Calculated properties

Q: What does r2SCAN give for Ca$_{3}$NiZn$_{3}$ (C2/m) (remark: metallic, and in good metals electrons carry most of the heat)?
A: The Pugh's ratio B/G is 2.68, the longitudinal wave velocity is 4.01 km s⁻¹, the speed of sound (transverse waves) is 2.00 km s⁻¹, the average elastic wave velocity v$_{m}$ is 2.24 km s⁻¹, the Debye temp. is 235 K and the glass limit of κ$_{lat}$ is 0.55 W/m-K.

Q: What does r2SCAN give for AgSnSe$_{2}$ (R$\bar{3}$m) (remark: metallic, and in good metals electrons carry most of the heat)?
A: The Pugh's ratio B/G is 2.41, the longitudinal wave velocity is 3.88 km s⁻¹, the speed of sound (transverse waves) is 2.01 km s⁻¹, the average elastic wave velocity v$_{m}$ is 2.25 km s⁻¹, the Debye temp. is 235 K and the glass limit of κ$_{lat}$ is 0.54 W/m-K.